r²SCAN gives an O atom (bonded to 1 In, 1 Ga and 1 Zn; 3.07 Å from the defect) at interstitial H (charge -1; as H on metal; nearest metals Zn at 1.6 Å, Zn at 1.8 Å, In at 2.7 Å, Zn at 3.2 Å and Zn at 3.6 Å) in amorphous InGaZnO4 generated with a cooling rate of 270 K/ps (remark: not checked against measurements; a learned potential made the glass; the structure isn't a minimum in HSE06; usually not the lowest form at this charge; without the cell's charged background, about 0.2 eV higher per unit of positive charge; with the core hole its sign may differ) an initial-state ΔBE(O 1s) vs. the O mean in the defect-free film of -0.29 eV and a defect-induced initial-state shift in the O 1s binding energy of the same atom of -0.23 eV.